DFT results

Q: What does r2SCAN on HSE06 geometries give for Na$_{\mathrm{Al}}$ in sapphire (Al$_{2}$O$_{3}$) (defect charge +1, electron spin 3/2, point symmetry ~C3) (remark: the ground state is unsure)?
A: The net spin on all the Al atoms is -0.04 electrons, the net spin on all the Na atoms is 0.04 electrons and the net spin on all the O atoms is 3.00 electrons.